Crystal; Symmetry; Case; Theory; Remark; Result
HfZrO4; Pc, #7; La_Zr–Sr_Hf center, polar orthorhombic phase, Hf and Zr in alternate (001) planes, charge -1, atom: Zr with 8 O at 1.99 to 2.56 Å, 3.8 Å from the defect; PBEsol ΔSCF on r2SCAN geometries; such values missed their lab check, which had only other elements; Zr 3d core-level shift relative to the perfect crystal -0.33 eV
zircon-type ZrSiO4; -; F_O–Va_O center, charge -1, atom: Zr with 6 O at 2.12 to 2.30 Å and 1 F at 2.28 Å, 2.3 Å from the defect; r2SCAN ΔSCF; "such values missed their lab check, which had only other elements; less sure, as charge may have moved towards the hole"; "Zr 3d core-level shift relative to the perfect crystal -1.60 eV; final-state contribution to the Zr 3d core-level shift relative to the perfect crystal -0.84 eV"